HISS+SOC gives NbLu2LiO6 in P21/c (+1.6% biaxial strain in the (010) plane) a mean electron mass of 1.40 m_e.

r2SCAN gives Ni2ZrSc3 in P4/mmm an energy of formation of -0.30 eV/atom.

PBEsol predicts that Ni3PdPt3Fe7 in P4mm (on the lattice of Fe7Co3PdNi3) has a density of states within about 0.4 eV of the Fermi level of 0.921 states/eV per atom, a spin polarisation near the Fermi level of -33.24 %, a shear modulus (Hill average) of 139.9 GPa, a Young's modulus (Hill average) of 369.0 GPa, an elastic constant C11 of 555.0 GPa and an elastic constant C12 of 164.8 GPa.

r2SCAN gives SnRhS in P21/c a volume of 18.8 Å³/atom.